Calculated properties

According to r2SCAN+rVV10, Ta$_2$BaSe$_4$ (Pbcm) has a G of 36 GPa and a Young's modulus E of 93 GPa.
At the DFT-r2SCAN level, Ti$_5$C$_4$Bi (P6$_3$/mmc) shows a G of 105 GPa and a Young's modulus E of 262 GPa.
According to DFT-r2SCAN, Ni$_3$Co$_2$Sb (P6$_3$/m) has a G of 53 GPa and a Young's modulus E of 138 GPa.
According to DFT-r2SCAN, Ti$_4$In$_2$N$_3$ (R$\bar{3}$m) has a G of 97 GPa and a Young's modulus E of 245 GPa.
According to DFT-r2SCAN, Mo$_5$Ti$_{11}$N$_{15}$ (I4mm) has a G of 176 GPa and a Young's modulus E of 445 GPa.
According to r2SCAN+rVV10, ThO (Fm-3m) has a G of 86 GPa and a Young's modulus E of 222 GPa.
At the DFT-r2SCAN level, Co$_2$YB$_2$ (I4/mmm) shows a G of 114 GPa and a Young's modulus E of 275 GPa.
According to DFT-r2SCAN, NbGeSb (P4/nmm) has a G of 92 GPa and a Young's modulus E of 223 GPa.
According to DFT-PBEsol, Sc2SiTe (R-3m) has a G of 41 GPa and a Young's modulus E of 103 GPa.
At the r2SCAN+rVV10 level, NbCuF$_8$ (P2/c) shows a G of 17 GPa and a Young's modulus E of 43 GPa.
At the DFT-r2SCAN level, PtBaAs$_2$ (Cmcm) shows a G of 29 GPa and a Young's modulus E of 77 GPa.
At the DFT-r2SCAN level, NiZr$_3$O (Cmcm) shows a G of 76 GPa and a Young's modulus E of 196 GPa.
At the r2SCAN+rVV10 level, GaInN$_2$ (Pmc2$_1$) shows a G of 77 GPa and a Young's modulus E of 201 GPa.
At the DFT-r2SCAN level, Cs2Hf12N15 (C2/m) shows a G of 71 GPa and a Young's modulus E of 183 GPa.
At the r2SCAN+rVV10 level, RuTh$_{13}$SrS$_{13}$ (R3) shows a G of 41 GPa and a Young's modulus E of 111 GPa.
According to DFT-r2SCAN, BeB$_2$ON$_2$ (Cmc2$_1$) has a G of 281 GPa and a Young's modulus E of 649 GPa.
At the DFT-PBEsol level, Cu$_4$MgLi (F$\bar{4}$3m) shows a G of 43 GPa and a Young's modulus E of 112 GPa.
According to r2SCAN+U, Li15CuNi4(PO4)8 (P1) has a G of 33 GPa and a Young's modulus E of 85 GPa.
According to DFT-r2SCAN, NbHf$_2$Y$_2$N$_6$ (C2/m) has a G of 134 GPa and a Young's modulus E of 329 GPa.
According to DFT-r2SCAN, TaSi$_4$N$_7$ (F$\bar{4}$3m) has a G of 136 GPa and a Young's modulus E of 343 GPa.
At the DFT-r2SCAN level, Ga$_7$Co$_{16}$Hf$_6$ (Fm$\bar{3}$m) shows a G of 89 GPa and a Young's modulus E of 224 GPa.
At the DFT-r2SCAN level, Sc3Ti2Ge3 (Cmcm) shows a G of 59 GPa and a Young's modulus E of 146 GPa.
According to DFT-r2SCAN, IrKS$_2$ (P$\bar{3}$m1) has a G of 44 GPa and a Young's modulus E of 111 GPa.
According to DFT-r2SCAN, BeMg$_3$Te$_4$ (Pmn2$_1$) has a G of 17 GPa and a Young's modulus E of 45 GPa.